Computed values

formula	space group	functional	remark	ΔE_mix vs. I41/amd YVO4 and I41/amd YPO4 [meV per atom]
Y2VPO8	I-4m2	HSE	doubtful: it includes the strain energy of another functional's geometry	6.085